Simulation summary

Crystal  Case  Method  Remark  Result
clean TiO2-terminated (001) surface of tetragonal SrTiO3  etch step *OH + *OH → *O + H2O(g) (H2O forming from OH and a neighbouring OH; once the site has reacted with 2 HF), periodic surface cell, 1.21 nm² in area  HSE06-D3(BJ)//r²SCAN+rVV10  not checked against measurements; the initial surface may have a lower form  reaction energy (to the separated products) 1.38 eV; reaction energy (to the adsorbed products, before desorption) 0.82 eV
splitting of an adsorbed N2H4 molecule into 2 NH2 adspecies on Ru(0001)  -  optB88-vdW//rev-vdW-DF2  not checked against measurements  reaction energy (each species adsorbed separately) -1.67 eV
the reaction Ni(tmeda)Cl2* + AlH3* → Ni(tmeda)Cl* + AlH3Cl* on Al/Ni-terminated NiAl(110)  tmeda: tetramethylethylenediamine  RPBE//rev-vdW-DF2  this method puts whole depositions too far uphill  reaction energy (each species adsorbed separately) -1.35 eV
2×1-reconstructed Si(001), otherwise H-terminated  reaction BH2* + H* → BH* + H2(g) (elimination from an adsorbed fragment; the group's H leaves with the other site's H) at the two atoms of one dimer (Si-BH2 and Si-H), slab model with a 2.36 nm² lateral cell  ωB97M-V//r²SCAN+rVV10  not checked against measurements; the path's product lies well above the lowest  reaction energy (to the separated products) 2.39 eV; reaction energy (to the adsorbed products, before desorption) 2.33 eV; desorption energy of the gaseous product 0.06 eV